Sr2Hf3O8 [C2/m], gap: own, wavelength: 589, thickness: 500 by r²SCAN with independent particles and r²SCAN's gap => polarization anisotropy of the absorption onset 0.07 eV, absorption coefficient at 589 nm 0.00 per μm, photovoltaic efficiency limit for an absorber thickness of 500 nm 0.0 %, electronic contribution to the relative permittivity at the independent-particle level 3.74, Abbe coefficient 34.3
Cu<sub>2</sub>GeSeS<sub>2</sub> [Cc, no. 9] by r²SCAN+rVV10 with independent particles and HSE06's gap => polarization anisotropy of the absorption onset 0.22 eV, electronic contribution to the relative permittivity at the independent-particle level 10.08, photovoltaic efficiency limit for an absorber thickness of 500 nm 31.0 %, absorption coefficient at 589 nm 20.93 per μm